We ran DFT-PBEsol on GaAlNP (Pmm2) (+2% biaxial strain in the (001) plane) and found that its maximum first-shell Ga–neighbour separation r_max is 2.281 Å and its relative change in the (001) interplanar spacing is -2.325 %. When Sc4GaN5 (C2/m) (+1% biaxial strain in the (100) plane) is calculated with DFT-PBE, the maximum first-shell Ga–neighbour separation r_max is 2.247 Å and the relative change in the (100) interplanar spacing is -0.586 %. We ran DFT-PBEsol on InGa3P3As (Cm) (-3% biaxial strain in the (001) plane) and found that its maximum first-shell Ga–neighbour separation r_max is 2.458 Å and its relative change in the (001) interplanar spacing is 2.409 %. We ran DFT-PBEsol on In2Ga3N5 (C2) (-3% uniaxial strain along [010]) and found that its maximum first-shell Ga–neighbour separation r_max is 1.967 Å. We ran DFT-PBEsol on Ga2AlN3 (Cm, monoclinic) (+3% uniaxial strain along [100]) and found that its maximum first-shell Ga–neighbour separation r_max is 1.987 Å and its avg. transverse strain ε_T is -0.739 %. We ran DFT-PBE on ordered Ga1.5Al0.5O3 (Cm, monoclinic) (at 2.5 GPa) and found that its maximum first-shell Ga–neighbour separation r_max is 2.084 Å and its relative volume change is -1.480 %. We ran DFT (r2SCAN) on In6AlGaS8 (Amm2) and found that its maximum first-shell Ga–neighbour separation r_max is 2.300 Å. We ran DFT (r2SCAN) on Ga2Al2SbPAs2 (Aem2) (-1.5% biaxial strain in the (010) plane) and found that its maximum first-shell Ga–neighbour separation r_max is 2.582 Å and its relative change in the (010) interplanar spacing is 0.892 %. When Ti2GaSeS2 (C2, monoclinic) (+1.2% uniaxial strain along [010]) is calculated with DFT-PBEsol, the maximum first-shell Ga–neighbour separation r_max is 2.675 Å and the avg. transverse strain ε_T is -0.327 %. We ran DFT-PBEsol on InGa5N6 (Cm, monoclinic) (+1% uniaxial strain along [100]) and found that its maximum first-shell Ga–neighbour separation r_max is 1.993 Å and its avg. transverse strain ε_T is -0.282 %. We ran DFT-PBEsol on ordered In0.75Ga0.25As (Pmm2, orthorhombic) (-1% biaxial strain in the (001) plane) and found that its maximum first-shell Ga–neighbour separation r_max is 2.499 Å and its relative change in the (001) interplanar spacing is 1.071 %. We ran DFT-PBEsol on Sc2InGaO6 (Cm, monoclinic) (+2.4% biaxial strain in the (001) plane) and found that its maximum first-shell Ga–neighbour separation r_max is 2.333 Å and its relative change in the (001) interplanar spacing is -2.381 %.